Computed values

formula  space group  method  mean nearest-neighbour (NN) distance of barium for a coordination number of 13 [angstrom]  mean nearest-neighbour (NN) distance of calcium for a coordination number of 13 [angstrom]
Ba2Ca4Sr3Mg3  C2/m  r2SCAN  4.015  3.973